Calculated properties

DFT (LDA) gives ordered Mg₀.₂₅Cd₀.₂₅Zn₀.₂₅Hg₀.₂₅Te (Aem2) (remark: doubtful: it includes the strain energy of another functional's geometry) a formation energy referenced to the Pmm2 phases of MgCdHg₂Te₄ and MgCdZn₂Te₄ of -2.592 meV/atom. DFT (PBEsol) gives the (1 0 0) facet of IrO₂ (iridium dioxide) (P4₂/mnm) (film 11.2 angstroms in thickness) a mean nearest-neighbour distance of 1.956 Å, a z_max − z_min of the slab's atomic positions of 10.91 Å and a minimum interatomic distance of 1.944 Å. PBE0@PBE gives α-lithium antimonide (0001) (film 12.5 angstroms in thickness) a calculated band-gap energy of 2.0 eV. When Li3Sb (hexagonal, P63/mmc) is measured, the band gap is 1.0 eV (n-type photocathode). DFT (PBEsol) predicts that L12 FeNi₃ (1 1 1) (film 4.0 angstroms in thickness) has a total magnetic moment per atom of 1.2 μ_B/atom. DFT (PBEsol) gives a N_O center in cubic rhenium trioxide (sublattice concentration 1/24) an energy of substitution of 2.8 eV. Buckingham (force field) gives the (010) surface of brookite TiO2 (Pbca) (4.6 Å film) an E_surf of 2.1 J m⁻². In the lab, TiO2 (brookite, Pbca) shows a mean surface energy of 1 J/m² (calorimetry). optB86b-vdW predicts that a freestanding sheet of ordered In₀.₅Ga₀.₅S₀.₅Se₀.₅ (R3m) (2 monolayers) has a calculated band-gap energy of 1.1 eV. revTPSS gives SnGeO4 (F222) a formation energy referenced to the I41/amd phases of SnO₂ and GeO₂ of 44.71 meV/atom. rev-vdW-DF2 gives ScIn3N4 (Pm-3m) (remark: doubtful: it includes the strain energy of another functional's geometry) a formation energy referenced to the Fm3̄m phases of ScN and InN of 57.24 meV/atom. PBE0@PBE gives an In_Ga center (next to 1 As and 3 P) in Ga₂AlP₂As (P3m1) (sublattice concentration 1/8) a calculated largest gap near EF of 2.804 eV and a calculated energy of the lowest unoccupied state relative to the highest occupied state of 2.804 eV. DFT (r2SCAN) predicts that an O_N center (site 1 of 2) in Hf₃CN₂ (C2/c) (sublattice concentration 1/12) (remark: doubtful) has an energy of substitution of -1.2 eV. SevenNet-0 (machine-learned potential) predicts that intermetallic InAg₃ (I4/mmm) has an E_form of -0.1 eV atom⁻¹. PBE0 predicts that ordered Al₀.₅In₀.₅N (P4̄m2) has a calculated band-gap energy of 3.0 eV. Measurements on Al0.5In0.5N (alloy, wurtzite, P63mc) find an optical gap of 2.56 eV (film, sputtered on sapphire, degenerate n-type 10^20-10^21 cm-3, Burstein-Moss shifted). HSE06@PBE gives Sr₃AlN₃ (strontium aluminum nitride) (P6₃/m) a calculated band-gap energy of 1.5 eV. SevenNet-l3i5 (machine-learned potential) gives Hf₃As₂ (hafnium arsenide) (C2/m) a G_VRH of 48.69 GPa, a Young's modulus E in the Hill approximation of 130.0 GPa, a frequency of the highest optical mode at Γ in the computed cell of 220.5 cm-1, a Poisson's ratio νH in the Hill approximation of 0.335, a polycrystalline longitudinal elastic wave velocity vl of 4.104 km s⁻¹ and a S-wave velocity of the polycrystalline material of 2.046 km s⁻¹. DFT (PBE) predicts that Tl₆NbAsSe₈ (P4̄3m) has a harmonic average of the effective mass of holes over crystal directions of 1.063 m_e, a frequency of the highest optical mode at Γ in the computed cell of 305.3 cm-1 and a formation energy referenced to the I4̄3m phases of Tl₃AsSe₄ and Tl₃NbSe₄ of 3.891 meV/atom.